crystal  space group  case  functional  remark  result
amorphous HfO2 with 6.7 OH per nm²  -  C atom (bonded to 3 H and N; one of 4 alike) of intact adsorbed SiMe2(NMe2)2, coverage 0.84 per nm²  HSE06 ΔSCF on r2SCAN+rVV10 geometries  its lab check passed, but had no case like this; one small patch, and a learned potential made the glass  C 1s core-electron binding energy (CEBE) from the adsorbate-free substrate's vacuum level on a scale anchored to one measured line 289.97 eV
TiN  Fm-3m, no. 225  free-standing [111] NW (diameter 0.79 nm), 38-atom Ti19N19 repeat unit, axial transport at 300 K  PBEsol on rescaled r2SCAN geometries  not checked against measurements; the k-mesh may miscount a channel  ballistic conductance 2.07 G₀; ballistic conductance per unit area 0.331 ×10¹⁵ S/m²; area-normalized ballistic conductance relative to bulk 0.248; σ/σ_bulk (same constant τ) 0.0494; relative contribution of the majority spin channel to the total ballistic conductance 87 %